PBEsol run on Al5GaN6 (space group P31m), C substituting for N (site 3 of 3), 16.7% C finished: lattice constant a = 5.445 Å, lattice constant c = 5.109 Å, mean distance from the doped site to its 4 nearest neighbours = 1.975 Å, change in volume per atom = 3.011 %